Computed values

r2SCAN predicts that antimony replacing scandium (Sb_Sc) in Al3Sc (scandium trialuminide) in Pm-3m, no. 221 has a relaxation volume (216-site supercell) of 10.5 Å³, a distance from the defect atom to the nearest Al atom of 2.92 Å and a Bader charge of the Sb defect atom of -1.09 e.

r²SCAN+rVV10 predicts that Hf-alloyed SrTiO3 perovskite with 1 Hf on the Ti sublattice per 4 formula units ((001)-oriented film, in-plane lattice parameters fixed to those of LaNiO3, space group P4) (remark: not checked against measurements; for one orientation of the dopants) has a largest displacement of O from its ideal site of 0.46 Å.

RPBE//rev-vdW-DF2 gives the loss of one CH3CH(CH2)CH3 ligand from Al(CH3CH(CH2)CH3)3Br* to form Al(CH3CH(CH2)CH3)2Br* + CH3CH(CH2)CH3* on the Al-terminated Al3Ti(110) facet (remark: only an estimate, as no saddle converged) an activation barrier from the adsorbed reactant of 0.64 eV.

LAK ΔSCF on r²SCAN geometries predicts that a Ga atom (neighbours O at 1.83, 1.83, 1.84 and 1.86 Å; nearest metal Zn at 3.20 Å) in amorphous InGaZnO_x (In/Ga/Zn molar ratio 5/1/3) (defect-free, melt-quenched sample 2) (remark: not checked against measurements; a learned potential made the glass) has a core-level Ga 2p binding-energy shift (relative to its element's mean in the defect-free film) of -0.53 eV.

ωB97X-D3(BJ) gives gaseous GeCl2(OH)2⁻ (doublet, anion of: dichlorodihydroxygermane) a shortest Ge-Cl distance (center to ligand) of 2.292 Å, a longest Ge-Cl distance (center to ligand) of 2.495 Å, a Ge-O distance (center to ligand) of 1.806 Å, a Cl-Ge-Cl angle of 165 degrees, a smallest Cl-Ge-O angle of 91 degrees and a largest Cl-Ge-O angle of 97 degrees.

HISS predicts that O vacancy in amorphous In–Ga–O with a cation ratio In:Ga of 2:1 (sample #6 (180 atoms), Fermi level at the CBM, relative to ½O2) (remark: a learned potential made the glass; not checked against measurements) has a formation energy at the most stable site (charge 0) of 2.75 eV.

r²SCAN on HSE06 geometries gives a silicon vacancy defect (Vac_Si) in HfSiO4 (hafnium(IV) silicate) in I41/amd, no. 141 (q = -2, S = 1, approximate C2 symmetry) (remark: this charge is never the stable one) a net spin on all the Hf atoms of -0.02 electrons, a net spin on all the O atoms of 2.00 electrons and a net spin on all the Si atoms of 0.02 electrons.

r²SCAN+rVV10 predicts that the band of the antisymmetric C-H stretch of CH3 bonded to O (4 modes per cell) at the reacting site after the step O-H* + Si(nPr)(OMe)3 → O-Si(nPr)(OMe)2* + MeOH on OH-terminated α-cristobalite SiO2(101) with 4.9 single Si-OH groups per nm² (lateral cell size 1.6 nm²) (remark: such values missed their lab check in r2SCAN+rVV10; the product may have lower forms) has a harmonic wavenumber of the band's lowest mode of 3090 cm-1, a harmonic wavenumber of the band's highest mode of 3138 cm-1, a harmonic wavenumber (as seen by a field normal to the surface) of 3098 cm-1 and a harmonic wavenumber (as seen by a field parallel to the surface) of 3111 cm-1.

r2SCAN gives an O atom (bonded to 2 In and 2 Zn; 2.57 Å from the defect) at interstitial H (charge +1; as a hydroxyl; nearest metals Ga at 2.3 Å, Zn at 2.5 Å, In at 2.6 Å, Ga at 2.8 Å and Zn at 3.4 Å) in InGaZnO4 (amorphous, low density, 5.24 g/cm³) (remark: such values missed their lab check; a learned potential made the glass; includes a lasting rearrangement of the glass) a quadrupole coupling C_Q of ¹⁷O of -2.45 MHz and a field-gradient asymmetry η of 0.68.

PBEsol ΔSCF on HSE06 geometries predicts that an O atom (bonded to 3 Al at 1.71 to 1.93 Å; 3.0 Å from the defect's centre; 2.9 Å into the amorphous Al2O3 from the interface at the N face (000-1) of GaN) at interstitial H (charge -1; 5.0 Å into the amorphous Al2O3 from the interface at the N face (000-1) of GaN) in a stack of Al2O3/GaN(0001) (remark: atoms' shifts narrowly missed their lab check; one small model of the interface; the glass has partly ordered) has a core-level O 1s binding-energy shift (relative to the mean line inside the amorphous Al2O3 without the defect) of -0.23 eV, an initial-state part of the O 1s shift (relative to the mean line inside the amorphous Al2O3 without the defect) of -0.32 eV and a final-state (screening) part of the O 1s shift (relative to the mean line inside the amorphous Al2O3 without the defect) of 0.09 eV.

harmonic transition-state theory on rev-vdW-DF2 predicts that the reaction RuH2(PF3)2* → RuH2(PF3)* + PF3* on Ru/Si-terminated CsCl-type RuSi(110) (remark: this method missed its lab check on barriers; the barrier may be too low, as DFT didn't follow the whole path) has a log10 of the forward rate constant in s⁻¹ (200 °C) of 1.6, a log10 of the forward rate constant in s⁻¹ (300 °C) of 3.4, a log10 of the forward rate constant in s⁻¹ (400 °C) of 4.7 and a log10 of the backward rate constant in s⁻¹ (300 °C, per site at unit coverages) of 3.6.

PBE0-D3(BJ) gives the gas-phase reaction ReH(CO)5 → ReH(CO)4 + CO (remark: not checked against measurements) a bond dissociation enthalpy at 298 K of 204.7 kJ/mol and a reaction entropy at 298 K and 1 bar of 168 J/(mol K).